First-principles data

| Formula | Symmetry | System | Method | Remark | Result | experiment |
|---|---|---|---|---|---|---|
| HfZrTi₂Se₈ | Pm, #6 | neutral point defect V_Se (site 4 of 8), 24-atom cell | DFT-PBE | doubtful | net spin moment of the cell 1.923 μB; largest spin moment on one atom 0.451 μB | - |
| CdHgSSe | P3m1, #156 | neutral point defect Se_Hg, 36-atom cell | DFT-HSE06 | - | calculated widest gap near the Fermi level 1.051 eV; calculated gap between filled and empty levels 1.051 eV | - |
| NbC | P63/mmc | (10-10) surface, 21.6 Å film | DFT-PBE | - | work function 3.5 eV | NbC (Fm-3m): work function = 4.02 eV (298 K) |
| Mo3B2 | P4/mbm | neutral Mo vacancy (6-fold site), 30-atom cell, B-rich | PET-MAD-S 1.6 (machine-learned potential) | - | formation energy 2.0 eV | - |
| rock-salt BaO(110) | Fm-3m, #225 | 11.9 Å film | PBE+D4 | doubtful: it includes the strain energy of another functional's geometry | surface energy 0.8 J/m² | - |
| Fe₆Ni₂AsP₃ | Pm, #6 | - | DFT-PBEsol | - | volume 11 Å³ per atom | - |
| Al₂NP(11-20) | R3m, #160 | 5.2 Å film | DFT-PBEsol | doubtful: it includes the strain energy of another functional's geometry | surface energy 0.9 J/m² | - |
| NbTiN₂(10-10) | P-3m1, #164 | 5.0 Å film | DFT-r2SCAN | - | density of states within about 0.2 eV of the Fermi level 0.601 states/eV per atom | - |
| HgZn₄Se₄Te | Imm2, #44 | - | SevenNet-l3i5 (machine-learned potential) | - | volume 26 Å³ per atom | - |
| ordered Ga₀.₄Al₀.₆ | C2/m, #12 | point defect Sn_Ga, 1 in 16 | PET-MAD-S 1.6 (machine-learned potential) | - | substitution energy 0.6 eV | - |
| ZrTi2V2N5 | Immm | - | AM05 | - | formation energy -1.7 eV per atom | - |
| Mg₁₀ZnCdO₁₂ | P-1, #2 | - | SevenNet-0+D3(BJ) (machine-learned potential) | - | volume 10 Å³ per atom | - |
| Y₃InAl₄O₁₂ | R3, #146 | - | DFT-PBEsol | doubtful | hole mass (harmonic mean over directions) 2.857 m_e | - |
| GaAlAsSb | R3m, #160 | point defect Zn_Al, 1 in 7 | MACE-MPA-0 (machine-learned potential) | - | substitution energy 0.3 eV | - |
| TiSiO₄(100) | Cmmm, #65 | 9.4 Å film | DFT-PBE | - | surface energy 0.7 J/m² | - |
| hcp Pb(10-10) | P6₃/mmc, #194 | 17.9 Å film | DFT-PBEsol | - | work function 3.8 eV | Pb (phase not stated): work function = 4.25 eV (polycrystal or average over low-index faces) |